First-principles data

1. Ta (elemental tantalum) in Im-3m, Br bound to a monovacancy, nearest neighbors of Br: 11 Ta: DFT-r2SCAN Bader charge of Br -0.85 e, Bader volume of Br 19.9 Å³
2. TiSi (titanium monosilicide) in Pnma, bound Br–vacancy pair, with the vacancy on the Si site,, Br coordinated by 5 Ti and 2 Si: DFT-r2SCAN Bader charge of Br -0.91 e, Bader volume of Br 19.5 Å³